DFT results

Compound, Case, Theory, Remark, ¹¹⁵In quadrupolar coupling constant C_Q [MHz]
amorphous InGaZnO4 of low density (5.53 g/cm³), "In atom (bonded to 5 O; to 6 O without the defect; 2.52 Å from the defect) at an O vacancy (charge +2; the missing O was bonded to 2 In, 1 Ga and 1 Zn; nearest metals Zn at 2.2 Å, In at 2.5 Å, In at 2.6 Å, Ga at 3.0 Å and Ga at 3.3 Å)", LAK on r2SCAN geometries, "such values missed their lab check, which had only other elements; a learned potential made the glass; includes a lasting rearrangement of the glass", 182